{"compound": "alpha-Al2O3", "space_group": "R-3c", "system": "C on Al's site next to Ga on Al's site, charge +2, spin 1/2, about C1 symmetry, nucleus: C with 3 O at 1.28 to 1.30 Å, part of the defect, 2.87 Å from the atom with the most spin", "method": "DD-PBE0 on HSE06 geometries", "¹³C Fermi contact term a [MHz]": -0.08, "axial component b of the carbon-13 hyperfine tensor (A∥ = a + 2b) [MHz]": 0.82, "Voronoi atomic spin population ρ [electrons]": 0.001}
{"compound": "ordinary Zr-O bond near the o-phase Hf0.5Zr0.5O2(100)/a-SiO2 interface", "system": "0.6 Å into the orthorhombic Hf0.5Zr0.5O2 from interface 1, total charge 0, reaction: Zr-O + H2 → Zr-H + H-O", "method": "r2SCAN", "remark": "one path at one site in one model; only H's modes are counted, with one too many at the saddle; not checked against measurements", "ΔE_ZPE‡ (forward, H) [eV]": 0.076, "zero-point energy contribution to the forward reaction barrier for deuterium [eV]": 0.054, "ZPVE correction to the reverse reaction barrier with H [eV]": -0.093, "ΔZPE of the reverse barrier with deuterium [eV]": -0.066, "ZPE correction to the reaction energy (H) [eV]": 0.169, "ZPE(final state) − ZPE(initial state), D isotope [eV]": 0.119}
{"compound": "α-Ga2O3:Nb (R-3c) with 1.56% of Ga replaced by Nb (6.5 × 10^20 cm^-3)", "system": "host at its undoped r2SCAN lattice constants, with an ordered array of neutral impurities", "method": "r2SCAN", "remark": "the same calculation in HSE06 missed its lab check; dopant states pin the Fermi level, so the carrier count is an estimate", "relative SOC correction to m_opt for the undoped host with rigid bands at the same electron concentration n [%]": 0.0}
{"compound": "the reaction MoO2(acac)2* → MoO2(acac)* + acac* on Mo(110) precovered with 14.3 Zn per nm²", "system": "1.75 nm² cell, acac: acetylacetonate", "method": "harmonic transition-state theory on RPBE//rev-vdW-DF2", "remark": "DFT didn't follow the whole path; may be too fast, as any rise to the separated fragments isn't counted", "log10 of the reactive sticking coefficient at 300 °C": -17.7}
{"compound": "Ru", "space_group": "#194", "system": "Cl–Cl complex, with each Cl sitting off-centre in its own Ru vacancy,, 96-site supercell, 3.22 Å apart on lattice sites 3.79 Å apart, no shared host neighbours, each Cl beside 3 Ru", "method": "r2SCAN", "change in relaxation volume upon pair formation [Å^3]": 0.2, "max. displacement of a matrix atom [Å]": 0.13, "QTAIM atomic charge q(Cl) [e]": -0.48, "closest Cl-Ru contact [Å]": 2.29, "distance of the chlorine atom from its nominal lattice position [Å]": 0.59}
{"compound": "Si3H8* → SiH3SiH2SiH2* + H* over Si-terminated tetragonal MoSi2(112) in the presence of 9.7 CO per nm²", "system": "in-plane cell area 1.24 nm²", "method": "harmonic transition-state theory on rev-vdW-DF2", "remark": "this method missed its lab check on clean surfaces' barriers; the surface itself rearranges; the layer rearranges into a lower form than its reference; the layer has a lower arrangement that the search missed; counts from the reactant's rearranged layer; the top may be too high, as its layer is in a higher form than the reactant's; may include a further rebuilding of the surface", "decadic logarithm of the forward rate coefficient in s⁻¹ at 200 °C": -5.3, "decadic logarithm of the forward rate coefficient in s⁻¹ at 300 °C": -2.2, "decadic logarithm of the forward rate coefficient in s⁻¹ at 400 °C": 0.0}
{"compound": "interstitial H near the interface of amorphous Al2O3 on SnO(001)", "system": "0.0 Å into the SnO from interface 1, bonded to 1 O at charge +1, bonded to 1 Sn at charge -1, Fermi level at the VBM of SnO, against H2 molecules", "method": "r2SCAN+rVV10", "remark": "one site in one model; includes a wider rearrangement of the stack; the H stays a proton, with its electrons on the stack's own atoms; not checked against measurements", "E_f (q = 0) [eV]": 1.00}
{"compound": "tetragonal (P42/nmc) Hf0.5Zr0.5O2 with Sc on 12.5% of the cation sites and Mo on 6.25% of the cation sites", "system": "stress-free, one quasi-random Hf13Zr13Sc4Mo2O64 cell", "method": "HSE06", "remark": "not checked against measurements; the tetragonal cell is distorted, and is tetragonal only on average", "one third of the trace of the optical dielectric tensor": 4.63}